Computed values

Crystal & Symmetry & Theory & Result & expt. \\
\hline
tungsten disilicide & C222 & PBEsol & modulus of elasticity in shear 188 GPa; tensile modulus 445 GPa & WSi2 (I4/mmm): shear modulus = 204 GPa, Young's modulus = 468 GPa \\
CsWOF$_{6}$ & Cm & r2SCAN+rVV10 & mass density 5.04 g cm⁻³; ΔE vs. competing phases 55 meV/atom; crystal binding energy relative to isolated atoms 4.73 eV/atom & - \\
HgIn$_{2}$S$_{3}$I$_{2}$ & C2 & r2SCAN+rVV10 & calculated minimum direct band gap 1.65 eV & - \\
CaGa$_{2}$Al$_{2}$As$_{4}$ & P-3m1 & r2SCAN & bulk modulus 67 GPa & - \\